r2SCAN+rVV10 run on tetragonal PbSn4SeTe4(100) surface (No. 107), 9.0 Å film finished: ionisation energy = 4.77 eV
HSE06@PBE run on trigonal MgCdSe2(11-20) surface (No. 156), 4.3 Å film finished: ionisation energy = 6.81 eV
DFT (PBE) run on monoclinic Mg3Zn2O5(100) surface (No. 12), 8.6 Å film finished: ionisation energy = 3.81 eV
DFT (PBEsol) run on monoclinic Y2O3(100) surface (No. 12), 4.5 Å film finished: ionisation energy = 5.09 eV
DFT (LDA) run on monoclinic Ge2Sb2Se5(010) surface (No. 8), 11.2 Å film finished: ionisation energy = 4.70 eV
DFT (LDA) run on rhombohedral In2SeS (No. 160), sheet, 2 layers finished: ionisation energy = 5.90 eV
PBE0@PBE run on trigonal AlBN2(11-20) surface (No. 156), 7.2 Å film finished: ionisation energy = 6.20 eV
DFT (PBEsol) run on Hg2AsI (R3m), (11-20) surface, 9.0 Å film finished: ionisation energy = 5.26 eV
HSE06@PBE run on tetragonal SiS2 (I-42d), (110) surface, 10.0 Å film finished: ionisation energy = 7.52 eV
DFT (r2SCAN) run on orthorhombic ZnAs(001) surface (No. 61), 3.8 Å film finished: ionisation energy = 4.88 eV
r2SCAN+D3(BJ) run on rhombohedral BiSbSe3 (No. 160), sheet, 1 layer (remark: doubtful) finished: ionisation energy = 5.82 eV
DFT (PBEsol) run on TiO2, (100) film, about 9 Å thick finished: ionisation energy = 7.71 eV